First-principles data

Ba₂LaTaO₆ (space group C2/m, monoclinic), under an applied pressure of 10 GPa by HSE06 hybrid DFT => computed energy band gap 5.21 eV
Ni₂CuAl (space group I4̄m2, tetragonal) by HSE06 hybrid DFT => computed energy band gap 0.00 eV
In5As4Sb (space group I-4m2), +2.4% uniaxial strain along [001], other dimensions held by SOGGA => computed energy band gap 0.00 eV
CuRh₃Al₄ (space group Im3̄m, cubic) by HISS => computed energy band gap 0.00 eV
w-aluminum nitride by HSE06 hybrid DFT => computed energy band gap 5.63 eV; vs measured: band gap 6.2 eV (wurtzite, 298 K)
trigonal AgC2N3 (space group P3121), +2.25% shear strain between [0001] and [11-20] by HISS => computed energy band gap 5.03 eV
GePb2Si2C4Sn (space group P1), -0.5% uniaxial strain along [001] by DD-PBE0 => computed energy band gap 1.01 eV
γ-copper(I) bromide, under an applied pressure of 1 GPa by DD-r2SCANH => computed energy band gap 1.79 eV; vs measured: CuBr (zinc blende, F-43m) at ambient pressure: band gap 3.05 eV (298 K)
In₂Ga₂SeS₂Te (space group Cm, monoclinic) by HSE06+D3(BJ) => computed energy band gap 1.43 eV
LiHS (lithium hydrosulfide) (space group Ama2, orthorhombic) by optPBE-vdW => computed energy band gap 3.49 eV
RuRhGaGe (space group F4̄3m, cubic) by MS2 => computed energy band gap 0.00 eV
K2TeBr4I2 (space group I4/m) by r2SCAN meta-GGA => computed energy band gap 2.00 eV